Computed values

When monoclinic K<sub>4</sub>Y<sub>2</sub>Sb<sub>2</sub>Se<sub>7</sub>I (No. 8) (closely spaced dopants) is calculated with r2SCAN meta-GGA, the a-axis lattice constant is 14.92 Å, the b is 17.76 Å, the c is 9.059 Å and the shortest I–I distance is 4.091 Å.